First-principles data

ScAsS in P3m1, trigonal; a calculation of the electrons' pair interaction (RPA screening on LDA's bands, with Morel-Anderson retardation); Coulomb pseudopotential μ* for a phonon energy of 25 meV: 0.15
CaYIr4 in F-43m, cubic; a calculation of the electrons' pair interaction (RPA screening on LDA's bands, with Morel-Anderson retardation); Coulomb pseudopotential μ* for a phonon energy of 25 meV: 0.18
YTc4Si2 in Cmmm, orthorhombic; a calculation of the electrons' pair interaction (RPA screening on LDA's bands, with Morel-Anderson retardation); Coulomb pseudopotential μ* for a phonon energy of 25 meV: 0.13
Sc2Zr3Te6 in P-31m, trigonal; a calculation of the electrons' pair interaction (RPA screening on LDA's bands, with Morel-Anderson retardation); Coulomb pseudopotential μ* for a phonon energy of 25 meV: 0.11
Sn6SbAs7 in R-3, rhombohedral; a calculation of the electrons' pair interaction (RPA screening on LDA's bands, with Morel-Anderson retardation); Coulomb pseudopotential μ* for a phonon energy of 25 meV: 0.07